HSE06+D3 predicts that CH$_4$ (I$\bar{4}$3m) (at 1 GPa) has a CBM effective mass of 0.63 m_0.
CHGNet 0.3.0 (machine-learned potential) predicts that TiMnFePt (Pmmm) (-2.4% uniaxial strain along [001]) has an energy difference ΔE with respect to the unstrained lattice of 2.090 meV/atom and a stress along the uniaxial loading direction (positive for tension) of -1.724 GPa.
r2SCAN+D3(BJ) gives C3H3BrN2O3 (P21/m) (-0.5% biaxial strain in the (100) plane) an energy difference ΔE with respect to the unstrained lattice of 0.044 meV/atom and an avg. in-plane stress (+ = tension) of -0.135 GPa.
rVV10 predicts that C$_7$H$_{11}$NO$_5$ (P$\bar{1}$) (-2% uniaxial strain along [010]) (remark: doubtful) has a CBM effective mass of 8.16 m_0.
PET-OMat-S (machine-learned potential) gives Pd2Cu13 (P-1) (+1.5% biaxial strain in the (001) plane) an energy difference ΔE with respect to the unstrained lattice of 2.684 meV/atom and an avg. in-plane stress (+ = tension) of 2.233 GPa.
HSE predicts that Ta$_3$WTi$_2$C$_6$ (P$\bar{3}$m1) (-1% uniaxial strain along [11-20]) has a calculated energy band gap of 0.00 eV.
r2SCAN+D3(BJ) gives SrBi$_2$S$_4$ (R$\bar{3}$m) (on the lattice of CaBi2S4) a calculated energy band gap of 1.37 eV.
MACE-MPA-0 (machine-learned potential) predicts that 1T-PdSe$_2$ (P$\bar{3}$m1) (-1.2% uniaxial strain along [0001]) has an energy difference ΔE with respect to the unstrained lattice of 0.343 meV/atom and a stress along the uniaxial loading direction (positive for tension) of -0.462 GPa.
OFR2 predicts that CuGe2PdSr (I-4m2) has a density of states within about 0.2 eV of the Fermi energy of 0.474 states/eV per atom.
r²SCAN predicts that TiFeCoSi (P4$_2$22) (remark: doubtful: it includes the strain energy of another functional's geometry) has an E$_{form}$ of -0.41 eV atom⁻¹.
HSE gives TiMnO$_4$ (P2$_1$/c) (+2% biaxial strain in the (001) plane) a calculated minimum direct band gap of 2.023 eV and a largest local magnetic moment (spin contribution) of 2.914 μB.
MACE-MPA-0 (machine-learned potential) gives FeInPb (Ima2) a cell volume per atom of 21.0 Å^3/atom.